DFT results

PBEsol on rescaled r2SCAN geometries predicts that S bound to the Ta vacancy in TaN (#187) (remark: not checked against measurements; the small cell strains the interstitial, raising its energy) has a log10 of the vacancies per host atom needed to trap half of the S (100 °C) of -61.9, a log10 of the vacancies per host atom needed to trap half of the S (400 °C) of -34.8 and a log10 of the vacancies per host atom needed to trap half of the S (800 °C) of -22.2. r2SCAN+rVV10 on rescaled r2SCAN geometries gives S trapped at a vacancy in Ta (P42/mnm) (the lowest of the inequivalent Ta sites) (remark: not checked against measurements; includes the vacancy's move to another kind of site) a log10 of the vacancies per host atom needed to trap half of the S (100 °C) of -45.0, a log10 of the vacancies per host atom needed to trap half of the S (400 °C) of -25.2 and a log10 of the vacancies per host atom needed to trap half of the S (800 °C) of -16.0.